Computed values

Calculations on NbTi2Si3C6 (#156) with MGGAC yield a 589 nm reflectivity of 33.44 %, a 589 nm refractive index of 3.624, an extinction coefficient at 589 nm of 0.631, a 193 nm refractive index of 1.753 and an extinction coefficient at 193 nm of 1.905.
Calculations on Fe2PtPd3Ni2 (#47) with r2SCAN yield a near-Fermi-level density of states (DOS, window half-width ≈ 0.2 eV) of 0.650 states/eV per atom, a spin polarization near EF of -56.10 % and a max. atomic spin moment ms of 3.414 Bohr magnetons.
Calculations on Mg4PdHg2 (R-3m) (on the lattice of Mg4PdZn2) with WC yield a near-Fermi-level density of states (DOS, window half-width ≈ 0.2 eV) of 0.290 states/eV per atom.
Calculations on CoNiAgAl3 (#139) (100% unlike-species pairs, I4/mmm ordering) with PBEsol+DMFT yield a largest long-lived d-shell local moment in the paramagnetic state of 0.292 Bohr magnetons, a maximum equal-time d-shell moment of 1.320 Bohr magnetons and a QP mass enhancement of 1.356.
Calculations on In4Ga3P6Sb (#160) with PET-OMat-S (machine-learned potential) yield a B0 of 59 GPa.
Calculations on BiCuHf2N4 (#63) with HISS yield a calculated min. direct gap of 1.651 eV.
Calculations on Bi2MoO6 (#121) with PBEsol (remark: doubtful) yield a direction-averaged hole mass mh (harmonic mean) of 3.142 m₀.
With HSE06, we obtain for Ba3HfZr2As6 (#12) a mean atomic volume of 26.7 A^3/atom.